DFT results

Formula	Space group	System	Method	Remark	Result
Si-N bond scission by aqueous H3PO4 in Si(NH2)(OH)2-N(SiH3)2 (a model cluster for Si3N4)	-	3 additional explicit water molecules, 1 M etchant, associative mechanism	PBE0-D3(BJ)/SMD//B3LYP-D4	this method missed its lab check; probably overstates the barrier, as another protonated group would leave first; ωB97M-V's Si-N barriers are far below those from measured etch rates	free energy of activation ΔG_act (25 °C, max. rise from reactants or any prior minimum) 39.4 kJ mol⁻¹; log10 k (Eyring, per bond, k in s⁻¹, 25 °C, 1 M etchant) 5.9
the aqueous reaction HF + [Si(OH)(BH3)(SiH3)2]⁻ → [SiF(OH)(BH3)(SiH3)]⁻ + SiH4	-	undissociated molecules at 1 mol/L in pure water, no explicit solvent	ωB97M-V/C-PCM//B3LYP-D4	ωB97M-V favors borates' fluorination far too much, to judge by measurements; continuum solvation is poor at so high a charge	ΔG at 25 °C -150.0 kJ mol⁻¹
bare Mo(110) surface	-	reaction Si(OH)(OtBu)3 → Si(OH)(OtBu)2* + OtBu* (Si(OH)(OtBu)3 = tris(tert-butoxy)(hydroxy)silane), lateral cell area 1.12 nm², under 10 Pa of gas	transition-state theory on r2SCAN+rVV10	this method missed its lab check on sticking probabilities; crowded by its periodic images; the adsorbed molecule has a nearly broken bond; with estimated vibrations	Arrhenius parameter Ea for the rate constant from the adsorbed state at 250 °C 0.24 eV; log10 of the attempt frequency for reaction from the adsorbed state in s⁻¹ at 250 °C 12.6; log10 of the rate constant from the adsorbed state in s⁻¹ at 250 °C 10.3
HCl adsorbed on OH/H2O-terminated AlN(0001), 3 OH and 1 H2O per 4 top Al atoms	-	not dissociated, surface concentration 1.00E14 cm-2	r2SCAN+rVV10	not checked against measurements; the slab has an unscreened polarization field; the surface is metastable, as it has a lower form; at best metastable, as a reacted form is lower in r2SCAN+rVV10	adsorption energy E_ads (negative = exothermic) -0.22 eV
unsupported (001) nanosheet comprising 6 cationic layers of orthorhombic Pca21-Hf0.5Zr0.5O2	-	polar axis c, Hf and Zr in alternate planes, 1×2 cell, with 2 × (OH⁻ added on the positive face and H⁺ added on the negative face), doped with 2 N for O and 1 O vacancy per 53 Å² cell, dopants in the outermost cation layer at the polarization's positive face	one-shot HSE06 on r2SCAN+rVV10 orbitals and geometries	not checked against measurements; includes a lasting rearrangement of the host; sensitive to the arrangement of H; the k-mesh can miss a band edge	IP of the P+ surface 7.54 eV; IE of the P⁻ face 6.22 eV; electron affinity (positive polarization face) 2.72 eV; P− surface electron affinity 1.40 eV; computed band gap Eg (counting any surface states) 4.82 eV
defect complex of an oxygen vacancy and an added nitrogen atom near the a-Al2O3/a-InGaZn4O7 heterointerface	-	0.7 Å into the a-Al2O3 from interface 1	DFT-HSE06	one site in one model; shallow levels aren't counted	q(EF = E_VBM), a-InGaZn4O7 1 e; stable charge q with the Fermi energy at the amorphous InGaZn4O7 conduction-band edge -1 e
cyclo[C(CH2CH3)(O)CHCCHCH]* + O* → cyclo[C(CH2CH3)(O)CCCHCH]* + OH* on Rh(211)	-	-	harmonic transition-state theory on RPBE//rev-vdW-DF2	-	log10 of the forward rate constant in s⁻¹ at 200 °C, per site at unit coverages 4.2; log10 of the forward rate constant in s⁻¹ at 300 °C, per site at unit coverages 5.8; log10 of the forward rate constant in s⁻¹ at 400 °C, per site at unit coverages 6.9; log10 of the reverse rate constant in s⁻¹ at 300 °C, per site at unit coverages 2.3
zero-bias MIM junction of FE Hf0.5Zr0.5O2(001) (Pca2_1) with W(110) on both sides	-	8 cation planes thick, ordered alloy, bcc W strained to fit the film, abrupt single-domain model, polarization counted from cubic fluorite, with 1/6 O removed for each outermost cation at its top interface, polarized toward the top interface	LDA on r2SCAN+rVV10 geometries	not checked against measurements	change in electron barrier height at the top interface relative to the stoichiometric interface -0.14 eV
the gas-phase dissociative ionization e⁻ + RuOBr → RuO⁺ + Br + 2 e⁻	-	-	CCSD(T)//ωB97X-D3(BJ)	not checked against measurements; some of this molecule's thresholds have a large triples correction; a ground state's spin is unsure; spin-contaminated	0 K thermochemical limit for the reaction 11.62 eV
atomic F adsorbed on Si0.5Ge0.5(100)-(2×1), with one H on each dimer atom	-	coverage of 0.82 nm⁻²	r2SCAN+rVV10	one random arrangement of the alloy; a bond of the surface opens	sum of the net atomic Bader charges over the adsorbate -0.89 e; VL shift upon adsorption 0.08 eV; absolute value of the Hirshfeld magnetic moment on the adsorbate 0.00 μ_B
α-Al2O3	R-3c	C on Al's site next to interstitial O, charge +1, atom: O with 1 C at 1.41 Å and 1 O at 1.47 Å, part of the defect	HSE06 ΔSCF on r2SCAN geometries	such values missed their lab check	O 1s core-electron binding energy shift (ΔCEBE) relative to the pristine lattice 3.12 eV
the aqueous cleavage of the Ge-O bond of Ge(OH)2F-OGe(OH)3 (a cluster model of GeO2) by H2O2 (keeping its O-O bond)	-	3 further explicit waters, etchant at 1 mol/L, associative path	PBE0-D3(BJ)/SMD//B3LYP-D4	this method missed its lab check	ΔG of the product complex vs. separated reactants (25 °C) 27.0 kJ mol⁻¹
hcp Ru(0001) / Pd3Si-terminated Fe2P-type Pd2Si(0001) junction	-	bottom-to-top order, 16:3 surface-cell match, maximum strain 1.8%, 21° twist between close-packed rows of successive crystals	r2SCAN + Landauer transport	this method missed its lab check on sharp joins of pure metals; an idealized interface; may not be converged	specific resistance (resistance × area) 2.42 fΩ m²; mean electron reflectivity seen from the lower Ru 84.0 %; average electron reflection probability on incidence from the upper Pd2Si 45.0 %; area-normalized Landauer conductance 0.2664 ×10¹⁵ S/m²
reaction Ni(CH2CHCH)(Cp)* → Ni(Cp)* + CH2CHCH* on Si-terminated NiSi2(111)	-	-	RPBE//rev-vdW-DF2	this method puts whole depositions too far uphill	ΔrE for separately adsorbed species -0.72 eV
aqueous-phase complex formation equilibrium [Al(H2O)6]³⁺ + C2H3O2⁻ ⇄ [Al(C2H3O2)(H2O)5]²⁺ + H2O	-	ligand, in any protonation state: acetate	r2SCAN-D4/SMD//B3LYP-D4 with no outer waters	the same calculation in ωB97M-V/SMD missed its lab check; the method's mean absolute error on like measurements is 8.8 log units	log K for binding at 25 °C 14.4
OSG (SiCOH) with two methyl groups per three Si atoms (modeled as Si27C18O45H54)	-	reaction Si-O + H2O → Si-OH + H-O of one molecule with one Si-O bond, one bond chosen as representative, 1.62 Å long, coordination 3 O + 1 C at the attacked Si and 2 Si at the leaving O, angle at that O 150°	transition-state theory on r2SCAN+rVV10	not checked against measurements; the glass is a bond-switching model; rough, as the saddle's unstable mode wasn't resolved; no tunnelling or back reaction	log₁₀ A (pre-exponential factor A in s⁻¹, with zero-point correction, 25 °C) 13.1; decadic logarithm of the rate coefficient in s⁻¹ for a molecule in the site neighbouring the bond at 400 °C -1.3; log10 per-bond rate (s⁻¹, equilibrated with 1 bar of gas, 400 °C) -6.4; log₁₀ A (pre-exponential factor A in s⁻¹, with zero-point correction, 400 °C) 12.3; decadic logarithm of the rate coefficient in s⁻¹ for a molecule in the site neighbouring the bond at 900 °C 4.2; log10 per-bond rate (s⁻¹, equilibrated with 1 bar of gas, 900 °C) -1.5
a-InGaZnO4 (cooling rate 270 K/ps)	-	Ga atom (bonded to 4 O; to 5 O without the defect; 2.36 Å from the defect) at an O vacancy holding two H (charge 0; as two H on metals; the missing O was bonded to 2 In and 2 Ga; nearest metals Ga at 1.8 Å, In at 2.1 Å, Ga at 2.4 Å, In at 2.5 Å and In at 3.6 Å)	HSE06 on r2SCAN geometries	such values missed their lab check; a learned potential made the glass	⁷¹Ga NMR quadrupolar coupling parameter C_Q -15.7 MHz
Cr on S's site in free-standing monolayer 2H-WS2	-	-	DFT-HSE06	-	most stable charge state for EF at midgap 0.00 e; most positive thermodynamically stable charge 1 e; minimum stable defect charge q_min -1 e
OH-terminated amorphous HfO2 (6.7 OH nm⁻²)	-	C atom (bonded to H, C and N; 1.1 Å below the adsorbate-free surface's top heavy atom) of intact adsorbed imidazole, surface coverage 0.84 nm⁻²	r2SCAN ΔSCF on r2SCAN+rVV10 geometries	not checked against measurements; one small patch, and a learned potential made the glass	core-level C 1s binding-energy shift (relative to C bonded to H, C and N in gaseous imidazole, 1.37 and 1.37 Å from its heavy neighbours) -0.69 eV; initial-state part of the C 1s shift (relative to C bonded to H, C and N in gaseous imidazole, 1.37 and 1.37 Å from its heavy neighbours) 0.68 eV; final-state (screening) part of the C 1s shift (relative to C bonded to H, C and N in gaseous imidazole, 1.37 and 1.37 Å from its heavy neighbours) -1.37 eV
reaction PtF6* + Si* → PtF5* + SiF* on Si-terminated PtSi(011) (axes b < a < c)	-	-	RPBE//rev-vdW-DF2	this method puts whole depositions too far uphill	ΔrE for separately adsorbed species -1.92 eV
wurtzite Al0.67Sc0.33N(0001) film sandwiched between N-terminated TiN(111) electrodes under short-circuit conditions	-	8 cation layers thick, ordered alloy with minority cations in zigzag chains, rock-salt TiN strained to match the film, abrupt interfaces, single domain	TASK on r2SCAN+rVV10 geometries	not checked against measurements; the electrode is strained by up to 5.6%	out-of-plane electric field E_film (negative if opposed to the polarization P) 0.4 MV/cm
NiSi	Pnma	suspended 0.6 nm diameter [010]-oriented nanowire, 8 atoms/cell, cell formula Ni4Si4, 300 K, I ∥ wire axis	DFT-r2SCAN	not checked against measurements	conductance in the ballistic limit 3.77 G₀; area-normalized ballistic conductance 1.03 ×10¹⁵ S/m²; per-area ballistic conductance ratio (G/A)/(G/A)_bulk 1.81; fraction of bulk conductivity at the same constant scattering time 0.902
freestanding ZrO2 membrane with (100) faces and 6 cation layers, derived from the monoclinic P21/c polymorph	-	each surface carrying 1 added HCl per 28 Å²	HSE06 on r2SCAN+rVV10 geometries	not checked against measurements; sensitive to the arrangement of H	absolute difference in E_vac between the top and bottom surfaces 0.00 eV; ΔIP vs. bare film (bulk VBM reference, mean of both surfaces) 0.95 eV
gas-phase dissociative ionization e⁻ + Zr(SiMe3)Cl3 → ZrCl3⁺ + SiMe3 + 2 e⁻	-	-	ωB97M-V//ωB97X-D3(BJ)	not checked against measurements	0 K thermochemical limit for the reaction 10.32 eV